{"compound": "TiIrGe", "space_group": "F-43m", "method": "PBEsol+SOC", "volume [Å3/atom]": 17.1}
{"compound": "Ge3Ga3Sb3Se2S", "space_group": "P31m", "method": "vdW-DF3-opt2", "ΔH_mix relative to GeGaSbSe (P3m1) and GeGaSbS (P3m1) [meV/atom]": -1.279}